Simulation summary

DD-PBE0 on HSE06 geometries run on α-quartz SiO2 (P3221), Ge on Si's site next to interstitial O, charge +2, spin 1, about C1 symmetry, nucleus: O with 1 O at 1.22 Å and 1 Si at 1.93 Å, 1.22 Å from the atom with the most spin finished: isotropic ¹⁷O HFCC = -53.3 MHz, ¹⁷O dipolar hyperfine coupling T (A∥ = a_iso + 2T) = 34.6 MHz, ¹⁷O nuclear quadrupole coupling e²Qq/h = -10.3 MHz, net spin within the atom's Voronoi cell = 0.711 electrons